Computed values

According to LAK on r2SCAN geometries, an O atom (bonded to 2 In and 1 Ga; 3.75 Å from the defect) at interstitial H (charge -1; as a hydroxyl; nearest metals In at 2.4 Å, Zn at 2.5 Å, In at 2.5 Å, In at 2.8 Å and In at 2.9 Å) in amorphous In-Ga-Zn oxide (In:Ga:Zn = 4:1:1) (remark: such values missed their lab check; a learned potential made the glass; metals trap two of the electrons, and in HSE06 such forms are almost never as stable as charge +1; includes a lasting rearrangement of the glass) has an electric quadrupole coupling constant C_Q of the O-17 nucleus of 4.97 MHz. According to HSE06-D3//r2SCAN+rVV10, Sn(NMe2)4 adsorbed on fluorinated monoclinic HfO2(-111), with 18.3 F per nm² (intact molecule, surface coverage 0.76 nm^-2) (remark: not checked against measurements; the surface is metastable, as it has a lower form; a bond of the surface opens) has an adsorption energy E$_{ads}$ (negative = exothermic) of -2.62 eV. According to r2SCAN-D4//PBE0-D3(BJ), the gas-phase reaction SiH3(NEtMe) → SiH2(NEtMe) + H has an enthalpy of bond dissociation at 298 K of 351.0 kJ/mol. According to DFT-PBEsol, the band of the symmetric N-C stretch of CH3 bonded to N (mixed with the rock of CH3 bonded to N; one mode per cell) at the reacting site after the step Ge-H* + SiMe3(NMe2) → Ge-NMe2* + SiHMe3 on Ge(100)-(2×1) with the dangling bond of each dimer atom saturated by H (cell area 1.3 nm²) (remark: not checked against measurements; the product may have lower forms; rough, from few k-points) has an I$_{IR}$ per cell (in-plane, x + y) of 92 km/mol. According to HISS, interstitial hydrogen in amorphous indium gallium zinc oxide (In:Ga:Zn = 1:1:2) (sample #3 (162 atoms), Fermi level at the CBM, relative to ½H$_2$) (remark: a learned potential made the glass; not checked against measurements) has a minimum formation energy among the sites for charge +1 of -0.48 eV and a most-stable-site formation energy (charge -1, only hydridic H counted at -1) of 0.54 eV. According to DFT-r2SCAN, an O atom (bonded to 3 In; 3.15 Å from the defect) at interstitial H (charge +1; as a hydroxyl; nearest metals In at 2.4 Å, In at 2.4 Å, In at 2.8 Å, In at 2.9 Å and In at 3.3 Å) in amorphous In2O3 (remark: such values missed their lab check; a learned potential made the glass) has an electric quadrupole coupling constant C_Q of the O-17 nucleus of 5.50 MHz and an asymmetry parameter η of the electric field gradient tensor of 0.34. At the rev-vdW-DF2 level, SiBr$_3$_ads on molybdenum (321) (remark: this method missed its lab check; some starts fell apart, so it may be short-lived) shows a formation energy referenced to gas-phase HBr, SiH$_4$ and H$_2$ of -4.25 eV. According to DFT-r2SCAN, a free-standing 1.52 nm diameter [110] nanowire of gold in #225 (longitudinal transport at 300 K, 30 atoms per period) (remark: not checked against measurements) has a ballistic conductance at E − E$_F$ = -0.2 eV of 21.9 G₀, a ballistic conductance at E − E$_F$ = -0.1 eV of 22.4 G₀, a ballistic conductance at E − E$_F$ = +0.1 eV of 22.1 G₀ and a ballistic conductance at E − E$_F$ = +0.2 eV of 22.0 G₀. According to r2SCAN+rVV10, GaN in the flat-layer P6_3/mmc-type hexagonal structure (planarity imposed), 41.7% of cation sites occupied by Gd (zero external stress, random alloy modelled by one Ga$_{28}$Gd$_{20}$N$_{48}$ SQS) has a Ga effective coordination number of 3.4, an average bond length of Ga of 1.963 angstrom, a Gd effective coordination number of 4.6, an average bond length of Gd of 2.316 angstrom, a N effective coordination number of 3.2 and an average bond length of N of 2.045 angstrom. According to LC-ωPBE-D3(BJ)/SMD//B3LYP-D4, the aqueous cleavage of the Ge-F bond of Ge(OH)3-F by HCl (3 further explicit waters, etchant at 1 mol/L, its parts already together, associative path) (remark: this method missed its lab check) has a Gibbs free energy of activation ΔG‡ at 25 °C for the greatest climb from the reactants or any previously reached minimum of 31.8 kJ/mol and a log10 of the per-bond transition state theory rate in s⁻¹ at 25 °C with 1 M preformed etchant complex of 7.2. At the transition-state theory on r2SCAN+rVV10 level, the reaction [C8H10O2Si]H* + RuO4 → [C8H10O2Si]ORuO2(OH)* at a full inhibitor layer of trimethoxy(phenyl)silane (bound by SiPh(OMe)3 + H* → SiC8H11O2* + CH4O; 2.1 per nm²) on a-SiO$_2$ with a surface OH coverage of 4.1 per nm² (at a gas pressure of 10 Pa, in a 1.45 nm² simulation cell) (remark: not checked against measurements; one patch of a glass that a learned potential made; the slab has a lower form; with estimated vibrations) shows an Arrhenius activation energy E$_a$ with the adsorbed state as initial state, T = 250 °C of 0.65 eV, a log10 of the pre-exponential factor for the reaction from the adsorbed state in s⁻¹ at 250 °C of 11.3, a log10 of the rate constant from the adsorbed state in s⁻¹ at 250 °C of 5.0, a log10(k$_{rev}$/s⁻¹) at 250 °C of -4.9 and a base-10 logarithm of the reactive sticking coefficient, 250 °C of -6.4. At the CCSD(T)//ωB97X-D3(BJ) level, the gas-phase dissociative ionization e⁻ + HfOI2 → HfI2⁺ + O + 2 e⁻ (remark: not checked against measurements) shows a reaction threshold energy from thermochemistry at 0 K of 14.77 eV. At the DD-PBE0 + transition-state theory with r2SCAN prefactors level, H at an interstitial site in amorphous In-Zn oxide (In:Zn = 1:5 at. ratio) (realization no. 2 of the 150-atom cell) (remark: a learned potential made the glass; the activation energy is too high, to judge by measurements) shows a log10 D (cm²/s) at 100 °C, q = +1 of -18.2, a log10 D (cm²/s) at 200 °C, q = +1 of -14.6, a log10 D (cm²/s) at 300 °C, q = +1 of -12.3 and a log10 D (cm²/s) at 400 °C, q = +1 of -10.7. At the harmonic transition-state theory on RPBE//rev-vdW-DF2 level, the reaction CH3Cl* → CH3* + Cl* on Al/Ni-terminated NiAl(110) (remark: the reactant is unbound in this method, so this means little) shows a log10(k$_f$/s⁻¹) at 200 °C of 4.1, a log10(k$_f$/s⁻¹) at 300 °C of 5.8 and a log10(k$_f$/s⁻¹) at 400 °C of 7.0. At the r2SCAN-D4//ωB97X-D3(BJ) level, the gas-phase dissociative ionization e⁻ + SnF2(NH2)2 → SnF2(NH2) + NH2⁺ + 2 e⁻ (remark: not checked against measurements) shows a reaction threshold energy from thermochemistry at 0 K of 13.85 eV. At the r2SCAN with HSE06 band edges level, S on O's site in cubic Y2O3 in Ia-3 (remark: an unsure finite-size correction; the host's gap may be too narrow) shows an ε(+4/+6) − E$_v$ of 0.87 eV, an E$_c$ − ε(+4/+6) of 4.79 eV, an ε(+2/+4) − E$_v$ of 0.93 eV and an E$_c$ − ε(+2/+4) of 4.72 eV.